DFT (r2SCAN) gives As4Ca2Cu3Pd (P-4m2, No. 115) an Im ε_inter at ħω = 3 eV of 11 and an Im ε_inter at ħω = 5 eV of 7.3.
r²SCAN+rVV10 gives C13H14AgF3N2O5S (P-1, No. 2) a mean Bader atomic volume of silver of 21.2 Å³, a mean Bader atomic volume of carbon of 9.3 Å³, a mean Bader atomic volume of oxygen of 16.2 Å³, a mean Bader atomic volume of nitrogen of 12.1 Å³, a mean Bader atomic volume of hydrogen of 6.3 Å³ and a mean Bader atomic volume of sulfur of 4.8 Å³.
DFT (r2SCAN) predicts that OSrTeZn (P212121, No. 19) has an average Bader charge of Sr of 1.54 e, an average Bader charge of Zn of 0.94 e, an average Bader charge of O of -1.38 e and an average Bader charge of Te of -1.10 e.
r²SCAN+rVV10 gives Se4TaTi (P2/m, No. 10) a single-crystal elastic constant C46 of 4.9 GPa.
r²SCAN+rVV10 gives C13H15Cl2NO2 (P-1, No. 2) an average Bader charge of C of 0.07 e, an average Bader charge of H of 0.26 e, an average Bader charge of O of -1.23 e, an average Bader charge of N of -1.37 e and an average Bader charge of Cl of -0.51 e.
r²SCAN+U predicts that AgCuF6In (C2/c, No. 15) has a calculated E_g (direct) of 1.52 eV.
DFT (r2SCAN) predicts that AcBaBiO4 (Imma, No. 74) has a calculated E_g (direct) of 2.72 eV and a calculated E_g (with SOC) of 2.10 eV.
r²SCAN+rVV10 predicts that Ag2Cl8RbTh (P-1, No. 2) has a largest spin magnetic moment in an atom-centered sphere of 0.13 μB.
DFT (r2SCAN) predicts that GeNa2O6Te (P-31c, No. 163) has an electron effective mass of 0.48 m0.
r²SCAN+U gives CrF6Nb (I4/mmm, No. 139) a Néel temperature T_N of 77 K, a mean-field transition temperature T_MF of 111 K, a Curie-Weiss temperature θ_CW of -41 K, a magnon bandwidth W of 56 meV, a largest spin-wave velocity of 5.1 km s⁻¹ and a velocity of the slowest spin waves of 3.4 km s⁻¹.
r²SCAN+U gives F6InRb2W (Fm-3m, No. 225) an E_hull of 173 meV per atom and a density ρ of 4.90 g cm⁻³.
r²SCAN shifted to the HSE06 gap predicts that LiO2Y (Pnma, No. 62) has an a-axis refractive index at 589 nm of 1.85, a refractive index n along [010] at λ = 589 nm of 1.89 and a refractive index along the c axis at 589 nm of 1.82.
DFT (r2SCAN) gives In3Sc5 (P63/mcm, No. 193) a Sc 3d PDOS per atom integrated over occupied states of 1.7, a mean energy of the filled scandium 3d states measured from the Fermi level of -0.99 eV, an In 5s PDOS per atom integrated over occupied states of 1.3, a mean energy of the filled indium 5s states measured from the Fermi level of -5.53 eV, an In 5p PDOS per atom integrated over occupied states of 2.8 and a mean energy of the filled indium 5p states measured from the Fermi level of -1.61 eV.
DFT (r2SCAN) gives SrLa3Ru (Cmmm) a Fermi-level density of states of 1.02 per eV per atom.
r²SCAN+rVV10 gives Cs3Zr2I9 (P63/mmc) a single-crystal elastic constant C11 of 26.2 GPa, a single-crystal elastic constant C12 of 9.8 GPa, a single-crystal elastic constant C13 of 6.9 GPa, a single-crystal elastic constant C33 of 27.4 GPa and a single-crystal elastic constant C44 of 4.7 GPa.
DFT (r2SCAN) predicts that InLuPt (P-62m, No. 189) has an In 5s PDOS per atom integrated over occupied states of 1.1, a mean energy of the filled indium 5s states measured from the Fermi level of -6.14 eV, an In 5p PDOS per atom integrated over occupied states of 2.3 and a mean energy of the filled indium 5p states measured from the Fermi level of -2.99 eV.